DFT results

Sc transport along the (10-11)/[1-210] symmetric tilt grain boundary in hexagonal close-packed Ru
functional: RPBE
remark: the same calculation in r2SCAN missed its lab check
migration energy of the Sc–vacancy pair on Ru sites along [1-210]: 1.92 eV
migration energy of the Sc–vacancy pair on Ru sites along [10-1-2]: 2.71 eV